formula  functional  result
ballistically displaced Al in GaP subjected to +1% strain  VASP (LDA)  threshold energy for atomic displacement 8.99 eV; Frenkel defect energy 5.01 eV; barrier for return to the original site 0.496 eV; relaxation volume of the defect pair -2.39 Å³
ballistically displaced Ga in GaAs subjected to −0.5% strain  VASP (LDA)  threshold energy for atomic displacement 8.07 eV; minimum electron kinetic energy for displacement (E_min) 212 keV; Frenkel defect energy 4.52 eV; barrier for return to the original site 0.341 eV
ballistically displaced Tl in GaAs subjected to +2% strain  PBEsol Born-Oppenheimer dynamics  threshold energy for atomic displacement 7.50 eV
ballistically displaced Ga in GaP subjected to −1% strain  VASP (LDA)  threshold energy for atomic displacement 9.86 eV; barrier for return to the original site 0.426 eV; relaxation volume of the defect pair -4.06 Å³